Calculated properties

MACE-MPA-0 (machine-learned potential) predicts that AlZn₂BaGe in I4mm, #107 has a Hill shear modulus of 29.92 GPa, a Young's modulus E in the Hill approximation of 74.63 GPa, an elastic stiffness constant C11 of 85.82 GPa, an elastic stiffness constant C12 of 21.76 GPa, an elastic stiffness constant C13 of 37.70 GPa and an elastic stiffness constant C33 of 76.80 GPa.
GGA-PBEsol gives Ni₃Cs₂Te₄ in Fmmm, #69 a Hill shear modulus of 9.30 GPa, a Young's modulus E in the Hill approximation of 23.91 GPa, a VRH Poisson's ratio of 0.286, a speed of sound (longitudinal, polycrystalline) of 2.309 km/s and a polycrystalline transverse sound velocity of 1.264 km/s.
GGA-PBEsol gives Pb₂AlNaO₆ in R3, #146 a Hill shear modulus of 60.79 GPa, a Young's modulus E in the Hill approximation of 154.8 GPa, an elastic stiffness constant C11 of 213.7 GPa, an elastic stiffness constant C12 of 96.34 GPa, an elastic stiffness constant C13 of 62.29 GPa and an elastic stiffness constant C33 of 170.7 GPa.
PET-OMat-S (machine-learned potential) gives HfZr4Ag in P4/mmm a Hill shear modulus of 37.44 GPa, a Young's modulus E in the Hill approximation of 98.94 GPa, an elastic stiffness constant C11 of 141.2 GPa, an elastic stiffness constant C12 of 47.51 GPa, an elastic stiffness constant C13 of 83.67 GPa and an elastic stiffness constant C33 of 121.3 GPa.
PET-OMat-S (machine-learned potential) gives Rh₃MnSc₂ in P3̄m1, #164 a Hill shear modulus of 63.91 GPa, a Young's modulus E in the Hill approximation of 165.6 GPa, an elastic stiffness constant C11 of 221.6 GPa, an elastic stiffness constant C12 of 92.04 GPa, an elastic stiffness constant C13 of 88.96 GPa and an elastic stiffness constant C33 of 228.9 GPa.
SevenNet-0 (machine-learned potential) predicts that Co₈Rh in I4/mmm, #139 has a Hill shear modulus of 59.02 GPa, a Young's modulus E in the Hill approximation of 160.7 GPa, an elastic stiffness constant C11 of 294.9 GPa, an elastic stiffness constant C12 of 123.3 GPa, an elastic stiffness constant C13 of 169.3 GPa and an elastic stiffness constant C33 of 229.2 GPa.
PET-OMAD-S (machine-learned potential) predicts that ordered Zr₀.₃₇₅Ti₀.₆₂₅N in R3̄m, #166 has a Hill shear modulus of 140.6 GPa, a Young's modulus E in the Hill approximation of 355.1 GPa, an elastic stiffness constant C11 of 420.3 GPa, an elastic stiffness constant C12 of 132.0 GPa, an elastic stiffness constant C13 of 188.8 GPa and an elastic stiffness constant C33 of 382.3 GPa.
GGA-PBEsol gives Fr₃Sb in I4/mmm, #139 a Hill shear modulus of 4.74 GPa, a Young's modulus E in the Hill approximation of 12.53 GPa, a VRH Poisson's ratio of 0.321, a speed of sound (longitudinal, polycrystalline) of 1.643 km/s, a polycrystalline transverse sound velocity of 0.843 km/s and a θ_D^el of 76.73 K.
PET-OMat-S (machine-learned potential) predicts that PbHf₃ in Pm3̄m, #221 has a Hill shear modulus of 24.72 GPa, a Young's modulus E in the Hill approximation of 68.16 GPa, an elastic stiffness constant C11 of 101.1 GPa, an elastic stiffness constant C12 of 89.69 GPa, an elastic stiffness constant C44 of 57.82 GPa and a VRH Poisson's ratio of 0.379.
SevenNet-l3i5+D3(BJ) (machine-learned potential) predicts that ordered Sn₁.₅Ge₁.₅N₄ in Imm2, #44 has a Hill shear modulus of 94.27 GPa, a Young's modulus E in the Hill approximation of 242.7 GPa, a VRH Poisson's ratio of 0.287, a Vickers hardness H_V from an empirical formula of 14.23 GPa, a speed of sound (longitudinal, polycrystalline) of 6.761 km/s and a polycrystalline transverse sound velocity of 3.693 km/s.
PET-OMat-S (machine-learned potential) predicts that CoPd3PtNi4 in Fmm2 has a Hill shear modulus of 70.07 GPa, a Young's modulus E in the Hill approximation of 185.8 GPa, a max. Γ phonon freq. (computed cell) of 236.4 cm^-1, a mixing energy relative to CoPt₄Ni₄ and CoPd₄Ni₄ in the I4/mmm structure of -4.160 meV atom⁻¹, a VRH Poisson's ratio of 0.326 and a speed of sound (longitudinal, polycrystalline) of 4.869 km/s.
MACE-MPA-0 (machine-learned potential) gives NpNa₄O₅ in I4/m, #87 a Hill shear modulus of 28.14 GPa, a Young's modulus E in the Hill approximation of 70.24 GPa, an elastic stiffness constant C11 of 53.53 GPa, an elastic stiffness constant C12 of 27.50 GPa, an elastic stiffness constant C13 of 39.14 GPa and an elastic stiffness constant C33 of 153.9 GPa.
PET-OMat-S (machine-learned potential) predicts that ordered Ta₀.₃₇₅Nb₀.₆₂₅ in Im3̄m, #229 has a Hill shear modulus of 15.82 GPa, a Young's modulus E in the Hill approximation of 46.08 GPa, an elastic stiffness constant C11 of 223.9 GPa, an elastic stiffness constant C12 of 149.7 GPa, an elastic stiffness constant C44 of 8.18 GPa and a max. Γ phonon freq. (computed cell) of 198.8 cm^-1.
MACE-MPA-0 (machine-learned potential) predicts that Cu₇Pd₂ in P3̄1m, #162 has a Hill shear modulus of 53.26 GPa, a Young's modulus E in the Hill approximation of 142.3 GPa, an elastic stiffness constant C11 of 227.7 GPa, an elastic stiffness constant C12 of 110.5 GPa, an elastic stiffness constant C13 of 92.31 GPa and an elastic stiffness constant C33 of 253.4 GPa.
MACE-MPA-0 (machine-learned potential) predicts that K2PbGe2Se4 in C2/m has a Hill shear modulus of 7.83 GPa, a Young's modulus E in the Hill approximation of 20.56 GPa, a max. Γ phonon freq. (computed cell) of 209.7 cm^-1, a VRH Poisson's ratio of 0.313, a speed of sound (longitudinal, polycrystalline) of 2.485 km/s and a polycrystalline transverse sound velocity of 1.297 km/s.
MACE-MPA-0 (machine-learned potential) gives MoV₉ in C2/m, #12 a Hill shear modulus of 32.17 GPa, a Young's modulus E in the Hill approximation of 91.39 GPa, a VRH Poisson's ratio of 0.420, a speed of sound (longitudinal, polycrystalline) of 5.873 km/s, a polycrystalline transverse sound velocity of 2.175 km/s and a θ_D^el of 308.4 K.
PET-MAD-S 1.6 (machine-learned potential) predicts that Zr3C in R-3m has a Hill shear modulus of 64.13 GPa, a Young's modulus E in the Hill approximation of 159.4 GPa, an elastic stiffness constant C11 of 222.7 GPa, an elastic stiffness constant C12 of 59.92 GPa, an elastic stiffness constant C13 of 44.68 GPa and an elastic stiffness constant C33 of 190.6 GPa.
PET-OMat-S (machine-learned potential) predicts that SrPdSb in P-6m2 has a Hill shear modulus of 16.72 GPa, a Young's modulus E in the Hill approximation of 45.59 GPa, an elastic stiffness constant C11 of 103.6 GPa, an elastic stiffness constant C12 of 74.97 GPa, an elastic stiffness constant C13 of 39.22 GPa and an elastic stiffness constant C33 of 50.25 GPa.
r²SCAN predicts that Lu₂SiGeO₇ in Cm, #8 has a Hill shear modulus of 60.77 GPa, a Young's modulus E in the Hill approximation of 160.5 GPa, a mixing energy relative to Lu₂Si₂O₇ and Lu₂Ge₂O₇ in the C2/m structure of 6.231 meV atom⁻¹, a VRH Poisson's ratio of 0.320, a speed of sound (longitudinal, polycrystalline) of 5.963 km/s and a polycrystalline transverse sound velocity of 3.066 km/s.
MACE-MPA-0 (machine-learned potential) gives PtIrLa₃ in C2/m, #12 a Hill shear modulus of 16.92 GPa, a Young's modulus E in the Hill approximation of 45.94 GPa, a VRH Poisson's ratio of 0.358, a speed of sound (longitudinal, polycrystalline) of 2.995 km/s, a polycrystalline transverse sound velocity of 1.409 km/s and a θ_D^el of 149.8 K.
GGA-PBEsol gives GaV₃O₈ in Cm, #8 a Hill shear modulus of 68.79 GPa, a Young's modulus E in the Hill approximation of 184.2 GPa, a largest local spin magnetic moment μ_spin of 0.718 μB and a VRH Poisson's ratio of 0.339.
SevenNet-l3i5 (machine-learned potential) predicts that ordered Ta₀.₅Nb₀.₅W₂Mo in P4̄m2, #115 has a Hill shear modulus of 59.70 GPa, a Young's modulus E in the Hill approximation of 166.9 GPa, an elastic stiffness constant C11 of 351.3 GPa, an elastic stiffness constant C12 of 231.9 GPa, an elastic stiffness constant C13 of 231.9 GPa and an elastic stiffness constant C33 of 350.5 GPa.
PBEsol+D3(BJ) gives SrCsCl₃ in P4/mbm, #127 a Hill shear modulus of 9.69 GPa, a Young's modulus E in the Hill approximation of 25.92 GPa, an elastic stiffness constant C11 of 32.90 GPa, an elastic stiffness constant C12 of 23.07 GPa, an elastic stiffness constant C13 of 17.12 GPa and an elastic stiffness constant C33 of 65.50 GPa.
EAM (force field) gives CuAg₂Co₂ in C2/m, #12 a Hill shear modulus of 36.39 GPa, a Young's modulus E in the Hill approximation of 100.2 GPa, a VRH Poisson's ratio of 0.377, a speed of sound (longitudinal, polycrystalline) of 4.406 km/s, a polycrystalline transverse sound velocity of 1.960 km/s and a θ_D^el of 273.7 K.
PET-OMat-S (machine-learned potential) predicts that Ni8PdAuSn2 in P-1 has a Hill shear modulus of 52.25 GPa, a Young's modulus E in the Hill approximation of 141.8 GPa, a max. Γ phonon freq. (computed cell) of 243.7 cm^-1, a mixing energy relative to Ni₄AuSn and Ni₄PdSn in the C2/m structure of 1.048 meV atom⁻¹, a VRH Poisson's ratio of 0.357 and a speed of sound (longitudinal, polycrystalline) of 4.707 km/s.
LDA predicts that cubic CaGeO3 perovskite in Pm-3m has a Hill shear modulus of 134.3 GPa, a Young's modulus E in the Hill approximation of 331.9 GPa, an elastic stiffness constant C11 of 373.5 GPa, an elastic stiffness constant C12 of 126.8 GPa, an elastic stiffness constant C44 of 142.2 GPa and a VRH Poisson's ratio of 0.235. As measured, CaGeO3 (perovskite, Pnma) has a shear modulus of 109 GPa (isotropic aggregate value).
PET-OMat-S (machine-learned potential) predicts that TaNb5Te8 in Pm has a Hill shear modulus of 33.44 GPa, a Young's modulus E in the Hill approximation of 84.31 GPa, a max. Γ phonon freq. (computed cell) of 239.7 cm^-1, a mixing energy relative to Nb₃Te₄ and Ta₃Te₄ in the P63/m structure of 0.143 meV atom⁻¹, a VRH Poisson's ratio of 0.261 and a speed of sound (longitudinal, polycrystalline) of 3.728 km/s.
EAM (force field) gives Ni₂Pt₃Co in Cmmm, #65 a Hill shear modulus of 59.34 GPa, a Young's modulus E in the Hill approximation of 163.3 GPa, a VRH Poisson's ratio of 0.376, a speed of sound (longitudinal, polycrystalline) of 4.247 km/s, a polycrystalline transverse sound velocity of 1.891 km/s and a θ_D^el of 272.3 K.
HSE gives Ag₃Pd₂Pt in P3̄m1, #164 a Hill shear modulus of 42.92 GPa, a Young's modulus E in the Hill approximation of 116.6 GPa, an elastic stiffness constant C11 of 209.7 GPa, an elastic stiffness constant C12 of 105.6 GPa, an elastic stiffness constant C13 of 96.08 GPa and an elastic stiffness constant C33 of 218.8 GPa.
PET-OMAD-S (machine-learned potential) predicts that InPd₇Ge₂ in I4/mmm, #139 has a Hill shear modulus of 50.81 GPa, a Young's modulus E in the Hill approximation of 137.7 GPa, an elastic stiffness constant C11 of 211.6 GPa, an elastic stiffness constant C12 of 134.4 GPa, an elastic stiffness constant C13 of 128.7 GPa and an elastic stiffness constant C33 of 213.3 GPa.
PET-OMat-S+D3(BJ) (machine-learned potential) gives wurtzite InP a Hill shear modulus of 31.13 GPa, a Young's modulus E in the Hill approximation of 80.28 GPa, an elastic stiffness constant C11 of 107.6 GPa, an elastic stiffness constant C12 of 48.21 GPa, an elastic stiffness constant C13 of 32.87 GPa and an elastic stiffness constant C33 of 129.1 GPa. When InP (F-43m) is measured, the shear modulus is 33 GPa and the Young's modulus is 86 GPa.
LDA predicts that chalcopyrite InCuS₂ in I4̄2d, #122 has a Hill shear modulus of 28.52 GPa, a Young's modulus E in the Hill approximation of 76.68 GPa, an elastic stiffness constant C11 of 104.9 GPa, an elastic stiffness constant C12 of 70.21 GPa, an elastic stiffness constant C13 of 71.19 GPa and an elastic stiffness constant C33 of 104.8 GPa.